Calculated properties

compound & case & method & remark & result \\
\hline
clean Pt(111) & ordered monolayer of the phosphonic acid C6H7O3P (R-PO(OH)2 → RPO3* + H2, R = phenyl), 4.28 molecules per nm², 2 per cell & rev-vdW-DF2 & not checked against measurements & reaction energy per molecule (from the uncoated surface and the gas, negative if favourable) -0.21 eV; reaction energy per area (from the uncoated surface and the gas, negative if favourable) -0.9 eV/nm²; work function of the uncoated surface 5.99 eV \\
uncoated MgO(100) substrate & ordered monolayer of the alcohol C12H26O (R-OH → RO* + H*, R = dodecyl, H* on a surface anion), 4.55 molecules per nm², 2 per cell & r²SCAN+rVV10 on rev-vdW-DF2 geometries & not checked against measurements; protons moved, so the layer isn't quite the equation's product & reaction energy per molecule (from the uncoated surface and the gas, negative if favourable) -1.84 eV \\
uncoated GaN(10$\bar{1}$0) substrate & ordered monolayer of the carboxylic acid C12H25NO2 (R-COOH → RCOO* + H*, R = 11-aminoundecyl, H* on a surface anion), 2.43 molecules per nm², 2 per cell & BEEF-vdW on rev-vdW-DF2 geometries & not checked against measurements & reaction energy per molecule (from the uncoated surface and the gas, negative if favourable) -3.87 eV \\
bare Au(111) & ordered monolayer of the phosphonic acid C7H9O3P (R-PO(OH)2 → RPO3H* + ½ H2, R = benzyl), 3.43 molecules per nm², 1 per cell & rev-vdW-DF2 & not checked against measurements; without the herringbone reconstruction & reaction energy per molecule (from the uncoated surface and the gas, negative if favourable) -0.82 eV; reaction energy per area (from the uncoated surface and the gas, negative if favourable) -2.8 eV/nm²; work function of the uncoated surface 5.46 eV \\
clean Ru(0001) & ordered monolayer of the thiol C18H38S (R-SH → RS* + ½ H2, R = octadecyl), 4.54 molecules per nm², 2 per cell & r²SCAN+rVV10 on rev-vdW-DF2 geometries & not checked against measurements & reaction energy per molecule (from the uncoated surface and the gas, negative if favourable) -3.82 eV; work function of the uncoated surface 5.16 eV \\
bare rutile GeO$_2$(110) & ordered monolayer of the phosphonic acid C4H11O3P (R-PO(OH)2 → RPO3H* + H*, R = butyl, H* on a surface anion), 2.8 molecules per nm², 1 per cell & rev-vdW-DF2 & not checked against measurements; sensitive to the slab's thickness & reaction energy per molecule (from the uncoated surface and the gas, negative if favourable) -3.22 eV; reaction energy per area (from the uncoated surface and the gas, negative if favourable) -9.0 eV/nm² \\
clean Ni(111) & ordered monolayer of the amine C10H6F17N (R-NH2 → RNH2*, R = 1H,1H,2H,2H-perfluorodecyl), 2.75 molecules per nm², 1 per cell & BEEF-vdW on rev-vdW-DF2 geometries & not checked against measurements & reaction energy per molecule (from the uncoated surface and the gas, negative if favourable) -1.50 eV; work function of the uncoated surface 5.28 eV \\
uncoated AlN(10$\bar{1}$0) substrate & ordered monolayer of the phosphonic acid C18H39O3P (R-PO(OH)2 → RPO3H* + H*, R = octadecyl, H* on a surface anion), 4.32 molecules per nm², 2 per cell & BEEF-vdW on rev-vdW-DF2 geometries & not checked against measurements; protons moved, so the layer isn't quite the equation's product; the molecules pull a cation off the surface, and may etch it & reaction energy per molecule (from the uncoated surface and the gas, negative if favourable) -6.37 eV \\